Simulation summary

Compound; Space group; Method; Shear modulus [GPa]; Young's modulus [GPa]; Poisson ratio; Density [g/cm³]; Hydrostatic bulk modulus [GPa]; Universal anisotropy index
Ga2 Ir1; No. 63; r²SCAN; 83.0; 216; 0.30; 12; 180; 0.26
Bi5 Pd2 Sr5; No. 12; r2SCAN+rVV10; 22.6; 57.6; 0.28; 7.43; 41.3; 0.38
Au1 La3 Rh8; No. 166; r²SCAN; 46.4; 126; 0.36; 10.8; 149; 0.78
Al1 La1 O6 W1; No. 149; r²SCAN; 59.0; 157; 0.33; 6.43; 149; 1.4
Ga1 La1 Sc1 Zn1; No. 216; r²SCAN; 37.8; 95.0; 0.26; 5.81; 65.1; 0.87
C5 Ni2 Sc4; No. 25; r²SCAN; 108; 265; 0.23; 4.57; 161; 0.25
Ga2 Ni1 Se4; No. 164; r2SCAN+rVV10; 23.4; 58.8; 0.26; 5.42; 36.6; 1.9
Gd1 O19 Ta7; No. 188; r²SCAN; 53.1; 147; 0.38; 8.60; 202; 4.4
Al3 Pt12 Ta1; No. 123; r²SCAN; 100; 266; 0.32; 18; 252; 0.19
Co6 Ga6 Hf1; No. 71; r²SCAN; 85.5; 216; 0.27; 9.15; 154; 0.25
Mo1 Si1 V6; No. 200; r²SCAN; 74.6; 200; 0.34; 6.66; 206; 0.00
Cd1 Hg2 O6 Se1; No. 2; r²SCAN; 17.8; 48.8; 0.37; 7.35; 55.9; 2.3